Computed values

Compound & Symmetry & System & Functional & Valence band maximum below the vacuum level [eV] \\
\hline
tetragonal gamma-LiAlO$_{2}$ & - & (001) surface, 14.1 Å thick film & GGA-PBEsol & 6.34 \\
SnGeSeTe & R3m, rhombohedral & (11-20) surface, 6.4 Å thick film & vdW-DF-C09 & 4.81 \\